* NaTl-type LiAl, under biaxial strain of +2.25% in the (110) plane: BLYP volume 17.2 Å³/atom